Ge2SSe3 (C2), (001)-plane biaxial strain: +1.2%
functional: GGA-PBEsol
calculated band gap: 1.48 eV

D022 Pd3In, I4/mmm starting geometry (form 2)
functional: GGA-PBEsol
D(E) averaged from about 0.2 eV below to about 0.2 eV above EF: 0.417 states/eV per atom
average Fermi velocity: 6.319 10⁵ m/s
polycrystalline shear modulus in the Voigt-Reuss-Hill approximation: 52.44 GPa
VRH Young's modulus: 142.9 GPa
elastic constant C11: 225.5 GPa
elastic constant C12: 128.3 GPa

MgSn3O4 (P4mm), on the lattice of CdSn3O4
functional: r²SCAN+D3(BJ)
calculated minimum direct energy gap: 2.142 eV

Al2PAs (P-4m2)
functional: GFN1-xTB (tight binding)
remark: without LO-TO splitting
highest Γ-point phonon frequency: 407 1/cm

Pb2SbBr (P3m1), on the lattice of Pb2SbI
functional: GGA-PBE
remark: without LO-TO splitting
highest Γ-point phonon frequency: 113 1/cm

TiVMoN3 (P3m1), at 4.5 GPa
functional: GGA-PBE
D(E) averaged from about 0.2 eV below to about 0.2 eV above EF: 0.523 states/eV per atom

BaB6 (Pm-3m)
functional: GGA-PBEsol
lattice parameter a: 4.253 Å
ρ: 4.366 g/cm^3
average nearest-neighbour interatomic distance: 1.940 Å
experiment: a = 4.28 Å (CaB6 type, X-ray diffraction), density = 4.35 g/cm³ (theoretical density)

HfZr3O8 (Amm2), [001], [010] shear strain component = +1.8%
functional: GGA-PBEsol
calculated band gap: 4.07 eV

TaSi2C3 (P3m1), (0001)-plane biaxial strain: -1.6%
functional: GGA-PBEsol
mean atomic volume: 11.3 Å³/atom

Ta2MoReS8 (Cm), (100)-plane biaxial strain: -1.2%
functional: r²SCAN+D3(BJ)
remark: doubtful
D(E) averaged from about 0.4 eV below to about 0.4 eV above EF: 0.240 states/eV per atom

AgAsNF (R3m)
functional: PBE+D3(BJ)
remark: doubtful: the cell is unstable against strain in DFT
elastic constant C11: -277.4 GPa
elastic constant C12: 488.6 GPa
elastic constant C13: 65.78 GPa
elastic constant C33: 138.3 GPa
elastic constant C44: -826.3 GPa

InGa2As2Sb (I-4m2)
functional: GGA-PBEsol
B0: 58 GPa